Simulation summary

In experiments on CdIn2Te4 (defect chalcopyrite, I-4), the density is 5.9 g/cm³. Calculations on tetragonal cadmium indium telluride [I4/m] with DFT-HSE06 yield a lattice constant a of 8.374 Å, a lattice constant c of 7.316 Å, a density of 5.518 g/cm³ and a mean distance to the nearest neighbour of 2.842 Å. With DFT-r2SCAN, we obtain for orthorhombic MgZr₃N (magnesium zirconium nitride) [Pmmm] (uniaxial [100] strain of -3.6%) a lattice constant a of 3.210 Å, a lattice constant b of 4.464 Å, a lattice constant c of 6.522 Å, a density of 5.543 g/cm³, a mean distance to the nearest neighbour of 2.424 Å and a shortest distance from N to its first shell of neighbours of 2.225 Å. Calculations on tetragonal Rh₅Zn intermetallic [P4/mmm] with DFT-r2SCAN yield a lattice constant a of 2.705 Å, a lattice constant c of 11.18 Å, a density of 11.77 g/cm³, a mean distance to the nearest neighbour of 2.663 Å, a shortest distance from Rh to its first shell of neighbours of 2.649 Å and a longest distance from Rh to its first shell of neighbours of 2.705 Å. With DFT-r2SCAN, we obtain for hexagonal MnIn intermetallic [P6/mmm] a lattice constant a of 5.607 Å, a lattice constant c of 4.697 Å, a density of 6.613 g/cm³, a mean distance to the nearest neighbour of 2.820 Å, a shortest distance from In to its first shell of neighbours of 2.804 Å and a longest distance from In to its first shell of neighbours of 3.237 Å. When NaNdSe2 (R-3m) is measured, a = 4.25, c = 20.82 Å (α-NaFeO2 type, hexagonal axes). With DFT-PBEsol, we obtain for rhombohedral NaNdSe₂ (sodium neodymium selenide) [R3̄m] a lattice constant a of 4.215 Å, a lattice constant c of 20.48 Å, a density of 5.141 g/cm³ and a mean distance to the nearest neighbour of 2.941 Å. Experiment gives unstrained Rh (fcc, Fm-3m) a density of 12.43 g/cm³ (298 K). With DFT-r2SCAN, we obtain for hexagonal rhodium metal [P6₃/mmc] (-1% (0001) biaxial strain) a lattice constant a of 2.661 Å, a lattice constant c of 8.839 Å, a density of 12.61 g/cm³, a mean distance to the nearest neighbour of 2.661 Å, a shortest distance from Rh to its first shell of neighbours of 2.661 Å and a longest distance from Rh to its first shell of neighbours of 2.691 Å. With HSE06+D3, we obtain for hexagonal Ga₂TeS [P6₃mc] a lattice constant a of 3.845 Å, a lattice constant c of 16.71 Å, a density of 4.645 g/cm³, a mean distance to the nearest neighbour of 2.470 Å, a shortest distance from S to its first shell of neighbours of 2.416 Å and a longest distance from S to its first shell of neighbours of 2.416 Å. With DFT-PBEsol, we obtain for YGeS [P4/nmm] a lattice constant a of 3.735 Å, a lattice constant c of 8.682 Å, a density of 5.308 g/cm³ and a mean distance to the nearest neighbour of 2.700 Å. Calculations on rhombohedral ScInAl₂N₄ (scandium indium aluminum nitride) [R3̄m] with DFT-r2SCAN yield a lattice constant a of 3.057 Å, a lattice constant c of 30.07 Å, a density of 5.520 g/cm³, a mean distance to the nearest neighbour of 2.127 Å, a shortest distance from Al to its first shell of neighbours of 2.083 Å and a longest distance from Al to its first shell of neighbours of 2.093 Å. Experiment gives unstrained SiC (cubic, F-43m) a = 4.348 Å. Experiment gives unstrained SiC (β, F-43m) a density of 3.18 g/cm³ (whiskers). With DFT-r2SCAN, we obtain for 3C-silicon carbide (+1% (111) biaxial strain) a lattice constant a of 4.382 Å, a density of 3.166 g/cm³, a mean distance to the nearest neighbour of 1.887 Å, a shortest distance from Si to its first shell of neighbours of 1.887 Å, a longest distance from Si to its first shell of neighbours of 1.901 Å and a strain normal to the (111) plane of -0.175 %. Calculations on triclinic TaNbW₂Mo₈ intermetallic [P1̄] (+1.2% (100) biaxial strain) with DFT-r2SCAN yield a lattice constant a of 5.244 Å, a lattice constant b of 6.426 Å, a lattice constant c of 7.014 Å, a density of 12.01 g/cm³, a mean distance to the nearest neighbour of 2.729 Å and a shortest distance from Ta to its first shell of neighbours of 2.754 Å. Calculations on Pt5Sn2 [P4/mmm] with DFT-r2SCAN yield a lattice constant a of 4.021 Å, a lattice constant c of 7.599 Å, a density of 16.39 g/cm³ and a mean distance to the nearest neighbour of 2.740 Å. Calculations on BeZn3O4 [I-42m] (at 7.5 GPa) with DFT-HSE06 yield a lattice constant a of 4.328 Å, a lattice constant c of 8.500 Å, a density of 5.615 g/cm³, a mean distance to the nearest neighbour of 1.756 Å, a shortest distance from Be to its first shell of neighbours of 1.641 Å and a longest distance from Be to its first shell of neighbours of 1.641 Å. Calculations on orthorhombic InGa₂P₂Sb [Imm2] with DFT-HSE06 yield a lattice constant a of 4.092 Å, a lattice constant b of 4.130 Å, a lattice constant c of 17.57 Å, a density of 4.898 g/cm³, a mean distance to the nearest neighbour of 2.473 Å and a shortest distance from Ga to its first shell of neighbours of 2.418 Å. Calculations on monoclinic Sb₂Ge₂O₇ [C2/m] (under 12 GPa) with DFT-r2SCAN yield a lattice constant a of 7.133 Å, a lattice constant b of 7.252 Å, a lattice constant c of 4.904 Å, a density of 6.593 g/cm³, a mean distance to the nearest neighbour of 1.817 Å and a mean distance from the Sb site to its 6 nearest neighbours of 2.229 Å. Calculations on monoclinic Zn₂Ge₂P₃Sb [C2] (uniaxial [010] strain of -3.6%) with DFT-HSE06 yield a lattice constant a of 12.51 Å, a lattice constant b of 5.417 Å, a lattice constant c of 5.725 Å, a density of 4.691 g/cm³, a mean distance to the nearest neighbour of 2.379 Å and a shortest distance from Sb to its first shell of neighbours of 2.582 Å.